First-principles data

When a Si atom (in C5H16NSi2; bonded to N and 3 C) of reacted SiMe3(NHSiMe3) (split into C5H16NSi2 (on N and Si) and CH3 (on Si)) on clean β-Si3N4(0001) surface (coverage = 0.67/nm2) is calculated with r2SCAN+rVV10 (remark: the surface is metastable, as it has a lower form; other products may be lower), the interatomic distance between bonded Si and N atoms is 1.87 Å, the interatomic distance between bonded Si and C atoms is 1.87 Å and the z − z(top heavy atom of the adsorbate-free surface) is 2.6 Å.